HSE06-D3(BJ)//r²SCAN+rVV10 gives a neutral In atom on Al's site in clean AlN(10-10) (1.23 nm² cell) (remark: r2SCAN+rVV10 missed its lab check) a surface segregation energy from the 6th atomic layer, negative if favorable of -0.69 eV, a segregation energy, 6th atomic layer → 2nd atomic layer (negative = favourable) of 0.06 eV, an energy change on moving the atom from the sixth layer to the third layer of -0.15 eV and a segregation energy from the sixth to the fourth atomic layer, negative if favourable of -0.02 eV. rev-vdW-DF2//r²SCAN+rVV10 gives a neutral Pb atom on Si's site in H-covered Si(110) (1.25 nm² surface cell) (remark: r2SCAN+rVV10 missed its lab check) a surface segregation energy from the 6th atomic layer, negative if favorable of 0.06 eV, a segregation energy, 6th atomic layer → 2nd atomic layer (negative = favourable) of -0.16 eV, an energy change on moving the atom from the sixth layer to the third layer of -0.04 eV and a segregation energy from the sixth to the fourth atomic layer, negative if favourable of -0.02 eV. r²SCAN+rVV10 predicts that a neutral P atom on As's site in bare GaAs(110) (1.35 nm² surface cell) (remark: this method missed its lab check) has a surface segregation energy from the 6th atomic layer, negative if favorable of 0.20 eV, a segregation energy, 6th atomic layer → 2nd atomic layer (negative = favourable) of 0.00 eV, an energy change on moving the atom from the sixth layer to the third layer of 0.03 eV and a segregation energy from the sixth to the fourth atomic layer, negative if favourable of 0.00 eV. rev-vdW-DF2//r²SCAN+rVV10 predicts that a neutral P atom on Ge's site in H-covered Ge(110) (1.36 nm² surface cell) (remark: r2SCAN+rVV10 missed its lab check) has a surface segregation energy from the 6th atomic layer, negative if favorable of 0.06 eV, a segregation energy, 6th atomic layer → 2nd atomic layer (negative = favourable) of 0.09 eV, an energy change on moving the atom from the sixth layer to the third layer of 0.03 eV, a segregation energy from the sixth to the fourth atomic layer, negative if favourable of 0.00 eV and a segregation energy from the sixth atomic layer to the top atomic layer, with that site's H gone to the gas as ½ H2 (negative if favourable) of -1.00 eV. HSE06-D3(BJ)//r²SCAN+rVV10 gives a neutral Ge atom on In's site in clean mixed-dimer InP(001)-(2×4) surface (2.77 nm² surface cell) (remark: r2SCAN+rVV10 missed its lab check) a surface segregation energy from the 6th atomic layer, negative if favorable of -0.72 eV, a segregation energy from the sixth atomic layer to the second atomic layer (a fourfold site next to one cation) (negative if favourable) of -0.62 eV, a segregation energy from the sixth atomic layer to the second atomic layer (a fourfold site next to two cations) (negative if favourable) of -0.83 eV, a segregation energy from the sixth atomic layer to the second atomic layer (a threefold site next to one cation) (negative if favourable) of -0.68 eV and a segregation energy from the sixth to the fourth atomic layer, negative if favourable of -0.43 eV. r²SCAN+rVV10 gives a neutral Mg atom on In's site in clean InP(001)-2×4 with mixed dimers (2.77 nm² cell) (remark: this method missed its lab check) a surface segregation energy from the 6th atomic layer, negative if favorable of 0.30 eV, a segregation energy from the sixth atomic layer to the second atomic layer (a fourfold site next to one cation) (negative if favourable) of -0.05 eV, a segregation energy from the sixth atomic layer to the second atomic layer (a fourfold site next to two cations) (negative if favourable) of 0.10 eV, a segregation energy from the sixth atomic layer to the second atomic layer (a threefold site next to one cation) (negative if favourable) of -0.13 eV and a segregation energy from the sixth to the fourth atomic layer, negative if favourable of -0.25 eV. r²SCAN+rVV10 gives a neutral Sc atom on Al's site in bare AlN(101̄0) (1.23 nm² surface cell) (remark: this method missed its lab check) a surface segregation energy from the 6th atomic layer, negative if favorable of -1.13 eV, a segregation energy, 6th atomic layer → 2nd atomic layer (negative = favourable) of -0.14 eV, an energy change on moving the atom from the sixth layer to the third layer of -0.19 eV and a segregation energy from the sixth to the fourth atomic layer, negative if favourable of -0.01 eV. r²SCAN+rVV10 predicts that a neutral S atom on Si's site in H-covered Si(110) (1.25 nm² surface cell) (remark: this method missed its lab check; includes a rearrangement of the surface) has a surface segregation energy from the 6th atomic layer, negative if favorable of -0.44 eV.